LAK run on HfTaC2 in P2/m, on the lattice of TiTaC2 finished: calculated band gap = 0.00 eV
rSCAN run on MgHfOs2C4 in P4mm finished: density of states within about 0.2 eV of the Fermi level = 0.482 states/eV per atom
BLYP run on La2YLuO6 in P3m1, P3m1 order with 30% unlike pairs (remark: doubtful: it includes the strain energy of another functional's geometry) finished: energy relative to the P3m1 order with 20% unlike pairs = -5.719 meV/atom
GGA-PBE run on ZrTiS4 in P-4m2, at 4 GPa (remark: doubtful: the gap is so narrow that the bands may be crossed or inverted) finished: calculated smallest direct gap = 0.303 eV
GGA-PBEsol run on ScInO3 in R3c finished: elastic constant C33 = 229.0 GPa, elastic constant C44 = 71.18 GPa, Poisson's ratio (Hill average) = 0.323, longitudinal speed of sound in a polycrystal = 6.897 km/s, transverse speed of sound in a polycrystal = 3.528 km/s, elastic Debye temperature = 511.1 K
r²SCAN+D4 run on Mg2Cd2ZnHgTe6 in P1 finished: hole mass (harmonic mean over directions) = 0.268 m_e
GGA-PBE run on AuSb, sheet finished: formation energy = 0.26 eV per atom
GGA-PBE run on Au2I3 in R-3c, at 8 GPa finished: density of states within about 0.2 eV of the Fermi level = 0.698 states/eV per atom
PBE+U run on MnNi3Ge2O8 in Pmc2_1 finished: largest spin moment on one atom = 4.620 μB
HSE06@PBE run on GeSi3C4 in P3m1, -0.75% uniaxial strain along [0001] finished: calculated smallest direct gap = 4.342 eV
GGA-PBEsol run on WMoO6 in P2_1 finished: volume = 13.8 Å³ per atom
GFN1-xTB (tight binding) run on Ga6AlInP8 in Pm, +0.8% uniaxial strain along [010] finished: energy relative to the unstrained cell = 0.411 meV/atom, uniaxial stress, positive in tension = 0.737 GPa